{"compound": "a free-standing (111) film of 5 cation layers cut from non-polar orthorhombic (Pbcn) ZrO2", "system": "indexed on a 5.0 × 5.6 × 5.2 Å cell, in-plane lattice relaxed, with areas as cut, bare", "method": "LDA on r2SCAN+rVV10 geometries", "remark": "not checked against measurements; the Pbcn crystal isn't quite a minimum; the film left that phase as it relaxed, and what it became depends on the search", "surface excess energy per unit area relative to the parent crystal, averaged over both sides [J m⁻²]": 0.518, "energy difference E − E_m (m: bulk monoclinic P21/c phase) [meV per cation]": 354.0, "abs(E_vac(top face) − E_vac(bottom face)) [eV]": 0.00}
{"compound": "slab model of the orthorhombic Pca21 Hf0.5Zr0.5O2 (001) surface (free-standing, 6 cation layers)", "system": "polar axis c, Hf and Zr in alternate planes, with 2 × (F⁻ added on the positive face and O replaced by F on the negative face) per 26 Å² cell, faces named by its polarization as cut", "method": "HSE06 on r2SCAN+rVV10 geometries", "remark": "not checked against measurements; the film left that phase as it relaxed, and what it became depends on the search", "surface excess energy per unit area, averaged over the top and bottom surfaces and referenced to the crystal and free HF and H2O at 0 K [J m⁻²]": -0.296, "excess energy over the bulk monoclinic (P21/c) polymorph and free HF and H2O molecules at 0 K [meV per cation]": -14.4, "E_vac(P+ face) − E_vac(P− face) [eV]": 0.01}